Computed values

Crystal & Space group & Theory & Energy of mixing from InGa3As2Sb2 and InGa3As2P2 in the Amm2 structure [meV/atom] \\
\hline
InGa3As2SbP & Pm & AM05 & 23.94 \\